First-principles data

At the PBEsol level, the LiBaTeF(100) surface (P4/nmm, #129) (4.5 Å thick film) shows an average nearest-neighbor distance of 2.575 Å, a separation of the film's two opposite outermost atomic planes of 3.085 Å and a minimum distance between any two atoms of 2.529 Å.
At the r2SCAN+D3(BJ) level, the NaCl-type potassium hydride(001) surface (5.6 Å thick film) (remark: doubtful: the cell, or its vacuum, may be too small for this result) shows an electron affinity (EA) of 0.38 eV.
According to PBEsol, the Cd<sub>2</sub>Pb<sub>3</sub>S<sub>3</sub>Te<sub>2</sub>(11-20) surface (R3m, #160) (8.4 Å thick film) has an ionisation energy of 4.85 eV.
According to PBEsol, C substituting for N (site 1 of 3) in Sc3In2N5 (C2/m) (6.67% C) (remark: doubtful) has a total spin moment m<sub>s</sub> of the cell of 0.342 μ_B and a largest local spin magnetic moment μ<sub>spin</sub> of 0.082 μ_B.
According to vdW-DF-C09, the neutral point defect O<sub>i</sub> in PtSnS<sub>4</sub> (Imma, #74) (pure-element reservoirs, 24-atom supercell) has a defect formation enthalpy ΔH<sub>f</sub> of -0.91 eV.
According to LDA, a (111)-oriented slab of Sn<sub>3</sub>Ce (roughly 8 angstroms thick) has a density of states within about 0.2 eV of the Fermi energy of 2.059 states/eV per atom.
At the LDA level, the GaSc<sub>3</sub>N<sub>4</sub>(100) surface (I4/mmm, #139) (6.7 Å thick film) shows an ionisation energy of 4.28 eV.
At the LDA level, the (100) surface of Ge4Si (C2/m) (17.1 Å film, hydrogen-capped) (remark: doubtful: the cell's symmetry or starting geometry may have kept it from a lower structure) shows a surface energy referenced to the bulk and molecular H<sub>2</sub> of 0.340 J/m^2.